## MgGd3O (R-3m)
GGA-PBEsol results
formation energy: -1.24 eV/atom

## TiV2AlC2 (P63/mmc)
r²SCAN results
formation energy: -0.77 eV/atom

## AlSeF (C2/m)
SCAN+rVV10 results
formation energy: -2.10 eV/atom

## CoPtSi2 (Pmc2_1)
vdW-DF-C09 results
formation energy: -0.66 eV/atom

## ZrCo7 (Fm-3m)
OFR2 results
formation energy: 0.04 eV/atom

## CaSn2Te3 (Immm)
DFT-LDA results
formation energy: -0.77 eV/atom

## Au4Ag4Ge (I4/mmm)
HSE results
formation energy: 0.01 eV/atom

## Ag4SeF2 (I4/mmm)
GGA-PBEsol results
formation energy: -0.42 eV/atom

## Hf3AgCu2Zn3 (P-62m)
WC results
remark: doubtful: it includes the strain energy of another functional's geometry
formation energy: -0.20 eV/atom

## CaAuAs (I41md)
mBEEF results
formation energy: -0.98 eV/atom

## LiGa2PSe2 (I-4m2)
r²SCAN results
formation energy: -0.87 eV/atom

## Nb7Mn (I4/mmm)
PET-OMat-S (machine-learned potential) results
formation energy: 0.02 eV/atom